H_i in the interface region of Al$_2$O$_3$ on In-terminated InP(001), 0.5 Å into the amorphous Al2O3 from interface 2, the lower cation-terminated (001) face of InP against Al2O3, bonded to 1 O at charge +1, Fermi level at the VBM of InP, against H2 molecules
functional: HISS
remark: one site in one model; includes a wider rearrangement of the stack; not checked against measurements
formation energy (q = +1): -2.08 eV

CCHCHCHCH ring adsorbed on Rh(100)
functional: RPBE//rev-vdW-DF2
remark: the same calculation in rev-vdW-DF2 missed its lab check
energy of formation from CH$_4$(g) and H$_2$(g): 6.34 eV

O_i defect in amorphous In-Ga oxide, cation ratio In:Ga = 1:5, at a site where it rests at charge 0 as a peroxide ion, with O bonded to Ga at 2.00 Å, Ga at 2.02 Å, and O bonded to Ga at 1.86 Å, In at 2.52 Å, Fermi level at the conduction band minimum, against ½O2
functional: HISS
remark: a learned potential made the glass; not checked against measurements, and a related check on crystals missed; a single hole may be bound too weakly; one site in one model; includes a lasting rearrangement of the glass
defect formation energy, q = -1: -0.01 eV

atomic H adsorbed on Co/Si-terminated CoSi(100) precovered with 17.9 H per nm², 1.17 nm² cell
functional: r²SCAN+rVV10//rev-vdW-DF2
remark: the same calculation in rev-vdW-DF2 missed its lab check on clean surfaces; the slab's lower magnetic state isn't used
ΔE$_{form}$, H$_2$(g) reference: -0.10 eV
ΔΔE_ads vs. clean surface (positive = weaker binding): 0.18 eV